β-NaFeO2-type ZnGeN$_2$, +1% [100] uniaxial strain; r2SCAN meta-GGA; longest Zn–neighbour distance in the first coordination sphere 2.050 Å; average lateral strain -0.247 %
CaCdZn2S4 (Amm2), +1.5% uniaxial strain along [100]; r2SCAN meta-GGA; longest Zn–neighbour distance in the first coordination sphere 2.407 Å; average lateral strain -0.462 %
GaZnHfMg (Pmmm, No. 47); r2SCAN meta-GGA; longest Zn–neighbour distance in the first coordination sphere 2.985 Å
ZnCu$_2$SiS$_2$Se$_2$ (Fmm2, No. 42), (001) biaxial strain, ε = -3%; HSE06 hybrid DFT; longest Zn–neighbour distance in the first coordination sphere 2.431 Å; strain along the (001) plane normal 3.475 %
Zn$_3$Se$_2$Te (Imm2, No. 44), (001) biaxial strain, ε = +1.5%; r2SCAN meta-GGA; longest Zn–neighbour distance in the first coordination sphere 2.646 Å; strain along the (001) plane normal -1.751 %
HgZnS$_2$ (Pmn2$_1$, No. 31), (001) biaxial strain, ε = -0.75%; HSE06 hybrid DFT; longest Zn–neighbour distance in the first coordination sphere 2.451 Å
ZnMg$_3$O$_4$ (Imm2, No. 44), at 4 gigapascals; r2SCAN meta-GGA; longest Zn–neighbour distance in the first coordination sphere 2.141 Å; relative volume change -2.565 %
Zn$_3$Mg$_2$Se$_4$Te (Imm2, No. 44), at 4 gigapascals; r2SCAN meta-GGA; longest Zn–neighbour distance in the first coordination sphere 2.561 Å; relative volume change -6.153 %
ZnN$_6$ (P2$_1$/c, No. 14), -1.5% [010] uniaxial strain; r2SCAN+D3(BJ); longest Zn–neighbour distance in the first coordination sphere 2.036 Å; average lateral strain 0.474 %
ZnCd$_2$O$_3$ (Cc, No. 9), at 2.5 gigapascals; r2SCAN meta-GGA; longest Zn–neighbour distance in the first coordination sphere 1.970 Å; relative volume change -2.005 %
ZnAsS$_3$ (C2/m, No. 12), (001) biaxial strain, ε = +1.5%; HSE06+D3; longest Zn–neighbour distance in the first coordination sphere 2.604 Å; strain along the (001) plane normal -0.614 %
ZnAuPd (Cm, No. 8), (001) biaxial strain, ε = -1.5%; r2SCAN meta-GGA; longest Zn–neighbour distance in the first coordination sphere 3.028 Å; strain along the (001) plane normal 1.827 %
Zn$_3$Cd$_2$O$_5$ (Cm, No. 8), -2.4% [100] uniaxial strain; HSE06 hybrid DFT; longest Zn–neighbour distance in the first coordination sphere 2.002 Å; average lateral strain 0.820 %
alpha-Zn2V2O7 (C2/c), -0.5% uniaxial strain along [001]; r2SCAN meta-GGA; longest Zn–neighbour distance in the first coordination sphere 2.084 Å; average lateral strain 0.145 %
Zn$_4$MgSeTe$_4$ (Imm2, No. 44), +1.2% [001] uniaxial strain; r2SCAN meta-GGA; longest Zn–neighbour distance in the first coordination sphere 2.648 Å; average lateral strain -0.432 %
ZnCd$_2$PbSe$_4$ (Pm, No. 6), (001) biaxial strain, ε = +2.4%; HSE06 hybrid DFT; longest Zn–neighbour distance in the first coordination sphere 2.605 Å; strain along the (001) plane normal -1.665 %
ZnBaO$_2$ (Cmcm, No. 63); r2SCAN meta-GGA; longest Zn–neighbour distance in the first coordination sphere 2.008 Å
Zn$_3$Hg$_3$Se$_4$Te$_2$ (Cm, No. 8), at 2 gigapascals; r2SCAN meta-GGA; longest Zn–neighbour distance in the first coordination sphere 2.628 Å; relative volume change -3.525 %
ZnPd$_4$La (Cmmm, No. 65), (100) biaxial strain, ε = -3%; r2SCAN meta-GGA; longest Zn–neighbour distance in the first coordination sphere 2.571 Å; strain along the (100) plane normal 3.430 %
AlZnCu$_4$ (C2/m, No. 12), (100) biaxial strain, ε = -1.5%; DFT (PBEsol); longest Zn–neighbour distance in the first coordination sphere 2.662 Å; strain along the (100) plane normal 1.700 %
Y6Zn3AlGa2 (Immm); r2SCAN meta-GGA; longest Zn–neighbour distance in the first coordination sphere 3.626 Å
Hf3Rh6Zn2Ga (Immm), at 10 GPa; r2SCAN meta-GGA; longest Zn–neighbour distance in the first coordination sphere 2.666 Å; relative volume change -4.373 %
Zn5S3Te2 (C2), -1.5% uniaxial strain along [010]; HSE06 hybrid DFT; longest Zn–neighbour distance in the first coordination sphere 2.634 Å; average lateral strain 0.548 %
Hg3ZnSeTe3 (Pmm2); r2SCAN meta-GGA; longest Zn–neighbour distance in the first coordination sphere 2.678 Å
Zn$_4$MgSe$_3$Te$_2$ (Cm, No. 8), (001) biaxial strain, ε = +1%; r2SCAN meta-GGA; longest Zn–neighbour distance in the first coordination sphere 2.666 Å; strain along the (001) plane normal -0.984 %
Zn2HfO4 (C2/m), -0.5% biaxial strain in the (010) plane; HSE06 hybrid DFT; longest Zn–neighbour distance in the first coordination sphere 2.044 Å; strain along the (010) plane normal 0.327 %
Zn2Ge2P2SbAs (P1), +0.8% biaxial strain in the (001) plane; HSE06 hybrid DFT; longest Zn–neighbour distance in the first coordination sphere 2.628 Å; strain along the (001) plane normal -0.739 %
AgPdZn$_3$ (C2/c, No. 15), at 2.5 gigapascals; r2SCAN meta-GGA; longest Zn–neighbour distance in the first coordination sphere 3.012 Å; relative volume change -1.974 %
C$_2$H$_6$Zn (P2$_1$/c, No. 14), at 1.5 gigapascals; HSE06+D3; longest Zn–neighbour distance in the first coordination sphere 1.933 Å; relative volume change -12.53 %
MgRhZn (Amm2), +1% biaxial strain in the (100) plane; r2SCAN meta-GGA; longest Zn–neighbour distance in the first coordination sphere 3.125 Å; strain along the (100) plane normal -0.697 %
ZnCdTe$_2$ (Pmc2$_1$, No. 26); r2SCAN meta-GGA; longest Zn–neighbour distance in the first coordination sphere 2.672 Å
Mg4ZnCdS6 (C2/m), at 20 GPa; r2SCAN meta-GGA; longest Zn–neighbour distance in the first coordination sphere 2.449 Å; relative volume change -15.66 %